Calculated properties

When neutral antisite calcium on the iridium sublattice (Ca_Ir) in Ca3Ir2B (calcium iridium boride) (space group C2/c) (24-atom host supercell) is calculated with r²SCAN-L, the average DOS within approximately ±0.4 eV of the Fermi level is 0.501 states/eV per atom.
We ran DFT-PBEsol on a neutral native zinc interstitial (Zn_i) in intermetallic Zr4Zn2In5 (space group P2/m) (33-atom host supercell) and found that its average DOS within approximately ±0.4 eV of the Fermi level is 0.406 states/eV per atom.
When Al4CN3Zr8 (space group P-3m1) is calculated with r²SCAN+SOC, the average DOS within approximately ±0.4 eV of the Fermi level is 0.359 states/eV per atom.
We ran HSEsol on intermetallic Mg6ZnIn2 (space group P-62m) and found that its average DOS within approximately ±0.4 eV of the Fermi level is 0.344 states/eV per atom.
We ran DFT-r2SCAN on neutral antisite tin on the tantalum sublattice (Sn_Ta) in intermetallic TaFe2Sn (space group Fm-3m) (32-atom host supercell) (remark: not the ground state) and found that its average DOS within approximately ±0.4 eV of the Fermi level is 0.844 states/eV per atom, its degree of spin polarisation around EF is -43.94 %, its total spin magnetic moment of the cell is 25.73 μ_B and its highest spin magnetic moment among all atomic sites is 2.214 μ_B.
When MnWIr6 (space group P-6m2) is calculated with vdW-DF2 (remark: not the ground state), the average DOS within approximately ±0.4 eV of the Fermi level is 0.895 states/eV per atom, the degree of spin polarisation around EF is 34.89 %, the highest spin magnetic moment among all atomic sites is 2.945 μ_B and the WIr3–MnIr3 mixing energy (P63/mmc endmembers as reference) is -9.956 meV/atom.
When rhodium on the palladium site (Rh_Pd) in intermetallic Pd3In (space group Pm-3m) (sublattice concentration 1/24) is calculated with SCAN+rVV10, the average DOS within approximately ±0.4 eV of the Fermi level is 0.754 states/eV per atom.
When PtNi2Cu4 (space group R3m) is calculated with rev-vdW-DF2, the average DOS within approximately ±0.4 eV of the Fermi level is 0.807 states/eV per atom and the highest spin magnetic moment among all atomic sites is 0.009 μ_B.
We ran HSEsol on a neutral vacancy on the iridium sublattice (V_Ir) in intermetallic ZrIrIn5 (space group P4/mmm) (28-atom host supercell) and found that its average DOS within approximately ±0.4 eV of the Fermi level is 0.355 states/eV per atom.
We ran DFT-PBEsol on a neutral In-on-Sn antisite in Sr2InSn (space group Fm-3m) (32-atom cell) and found that its average DOS within approximately ±0.4 eV of the Fermi level is 0.569 states/eV per atom.
We ran DFT-HSE06 on neutral antisite yttrium on the polonium sublattice (Y_Po) in PoY (space group Fm-3m) (32-atom host supercell) and found that its average DOS within approximately ±0.4 eV of the Fermi level is 0.604 states/eV per atom.
We ran DFT (LDA) on lead on the yttrium site (Pb_Y) in tetragonal yttrium disilicide (sublattice concentration 1/10) and found that its average DOS within approximately ±0.4 eV of the Fermi level is 0.432 states/eV per atom.
When La3Se4 (space group I-43d) is calculated with r²SCAN+SOC, the average DOS within approximately ±0.4 eV of the Fermi level is 0.716 states/eV per atom.
When nitrogen on the carbon site (N_C) (next to 1 Nb and 5 Ti) in Ti3Nb2C4 (titanium niobium carbide) (space group C2/m) (sublattice concentration 1/12) is calculated with DFT-PBEsol, the average DOS within approximately ±0.4 eV of the Fermi level is 0.358 states/eV per atom.
We ran r²SCAN+SOC on cadmium on the magnesium site (Cd_Mg) in MgLa2Pd3As4 (magnesium lanthanum palladium arsenide) (space group P-4m2) (sublattice concentration 1/4) and found that its average DOS within approximately ±0.4 eV of the Fermi level is 0.327 states/eV per atom.
We ran DFT-r2SCAN on intermetallic Ta5W3 (space group R32) and found that its average DOS within approximately ±0.4 eV of the Fermi level is 0.904 states/eV per atom and its ΔH_mix from the Pm-3n end members Ta and W is 12.72 meV/atom.
We ran HSE12 on a neutral vacancy on the indium sublattice (V_In) in intermetallic PdIn2 (space group I4/mcm) (24-atom host supercell) and found that its average DOS within approximately ±0.4 eV of the Fermi level is 0.308 states/eV per atom.
When a neutral Au vacancy (next to 2 Ag, 3 Au and 7 Zn) in Au5Ag2Zn5 (space group C2/m) (36-atom cell) is calculated with optB88-vdW, the average DOS within approximately ±0.4 eV of the Fermi level is 0.286 states/eV per atom.
When YAlSi (space group P31m) is calculated with DFT-r2SCAN, the average DOS within approximately ±0.4 eV of the Fermi level is 0.378 states/eV per atom.
When Fe8Pt4NiPd (space group Amm2) is calculated with r²SCAN-L, the average DOS within approximately ±0.4 eV of the Fermi level is 0.860 states/eV per atom, the degree of spin polarisation around EF is -21.27 % and the highest spin magnetic moment among all atomic sites is 2.837 μ_B.
When lead on the tantalum site (Pb_Ta) in intermetallic ScTa2Fe9 (space group C2/m) (sublattice concentration 1/6) is calculated with DFT-HSE06, the average DOS within approximately ±0.4 eV of the Fermi level is 0.458 states/eV per atom, the degree of spin polarisation around EF is -16.09 %, the total spin magnetic moment of the cell is 64.72 μ_B and the highest spin magnetic moment among all atomic sites is 3.019 μ_B.
We ran DFT-r2SCAN on Zr3InC (zirconium indium carbide) (space group Pm-3m) and found that its average DOS within approximately ±0.4 eV of the Fermi level is 0.502 states/eV per atom.
We ran DFT-r2SCAN on intermetallic Ca2PtZn3Ga4 (space group P-4m2) (remark: doubtful) and found that its average DOS within approximately ±0.4 eV of the Fermi level is 0.363 states/eV per atom.
We ran DFT-PBEsol on intermetallic Pt3Ag4 (space group R3) and found that its average DOS within approximately ±0.4 eV of the Fermi level is 0.666 states/eV per atom.
We ran optB88-vdW on phosphorus on the carbon site (P_C) in MAX-phase CGaTa2 (sublattice concentration 1/8) and found that its average DOS within approximately ±0.4 eV of the Fermi level is 0.417 states/eV per atom.
When intermetallic Ca2PtAu (space group Fm-3m) is calculated with DFT-HSE06, the average DOS within approximately ±0.4 eV of the Fermi level is 0.389 states/eV per atom.
When the (11-20) surface of TiPo (space group P63/mmc) (7.4 Å film) is calculated with DFT-HSE06, the average DOS within approximately ±0.4 eV of the Fermi level is 0.457 states/eV per atom.
We ran mBEEF on bismuth on the platinum site (Bi_Pt) in L12 Ni3Pt (sublattice concentration 1/8) and found that its average DOS within approximately ±0.4 eV of the Fermi level is 0.741 states/eV per atom, its degree of spin polarisation around EF is -60.46 % and its highest spin magnetic moment among all atomic sites is 0.945 μ_B.
When CaCuAs (space group P-6m2) is calculated with TASK, the average DOS within approximately ±0.4 eV of the Fermi level is 0.161 states/eV per atom.
We ran DFT-PBEsol on a neutral Cu interstitial in ZrCuSn (space group P31m) (27-atom cell) and found that its average DOS within approximately ±0.4 eV of the Fermi level is 0.507 states/eV per atom.
We ran DFT-r2SCAN on Ge6SbSc9 (space group P-31m) (two widely spaced dopants) and found that its average DOS within approximately ±0.4 eV of the Fermi level is 0.606 states/eV per atom and its defect–defect interaction energy (negative if attractive) is 0.406 eV.
When a neutral Lu vacancy in LuB2C (space group Pbam) (32-atom cell) is calculated with DFT-r2SCAN, the average DOS within approximately ±0.4 eV of the Fermi level is 0.163 states/eV per atom.